DFT results

Task: estimate the DFT (LDA) result for Cd2TiSnO6 (cadmium titanium tin oxide) (R3).
Answer: longitudinal speed of sound in a polycrystal 5.845 km/s, transverse speed of sound in a polycrystal 2.733 km/s and elastic Debye temperature 399.4 K

Q: What does PBE+D3(BJ) give for ordered AlSb0.25As0.75 (P-43m)?
A: The longitudinal speed of sound in a polycrystal is 5.555 km/s, the transverse speed of sound in a polycrystal is 3.135 km/s and the elastic Debye temperature is 356.8 K.